| compound | symmetry | system | method | remark | formation energy [eV] |
|---|---|---|---|---|---|
| Cu1 S2 Zn1 | P3m1, No. 156 | neutral Cu-on-Zn antisite defect, +2% biaxial (0001) strain, 36-atom supercell, elemental reference states | DFT-PBEsol | - | 1.31 |
| Al1 B1 N1 P1 | P-6m2, No. 187 | neutral missing P atom, 48-atom cell, chemical potentials of the pure elements | RPBE | doubtful: it includes the strain energy of another functional's geometry | 4.99 |
| Sc2BiAlO6 | R3 | neutral Bi vacancy, 40-atom cell, from the pure elements | DFT-PBE | - | 3.43 |
| Au1 Cr1 O2 | C2/m, No. 12 | neutral Cr-on-Au antisite defect, 32-atom cell, chemical potentials of the pure elements | r2SCAN+rVV10 | doubtful: it includes the strain energy of another functional's geometry | -1.62 |
| Al7 As3 P4 | R3m, No. 160 | neutral missing As atom (site 2 of 3), 42-atom cell, chemical potentials of the pure elements | DFT-PBE | - | 3.75 |
| SiGe | P63mc | neutral Ge vacancy (site 1 of 2), 32-atom cell, Ge-rich | DFT-PBEsol | doubtful | 2.33 |
| Hf1 N3 Nb1 Zr1 | Imm2, No. 44 | neutral missing Zr atom, 30-atom cell, chemical potentials of the pure elements | DFT-r2SCAN | - | 2.14 |
| As3 Ga2 In2 Sb1 | Pm, No. 6 | neutral Ga-on-As antisite defect (site 3 of 3), 32-atom cell, chemical potentials of the pure elements | PET-OMat-S (machine-learned potential) | - | 1.33 |